Crystal	Case	Functional	Remark	¹⁷O A<sub>iso</sub> [MHz]	Anisotropic ¹⁷O hyperfine coupling constant b (A∥ = a + 2b) [MHz]
corundum (aluminium oxide)	Y replacing Al neighboring Zr replacing Al (YAl–ZrAl), charge -1, spin 1, about C1 symmetry, nucleus: O with 3 Al at 1.82 to 2.06 Å and 1 Y at 2.23 Å, 3.34 Å from the atom with the most spin	r2SCAN on HSE06 geometries	in a test radical the isotropic part was over 25% off the all-electron value	-5.90	-1.66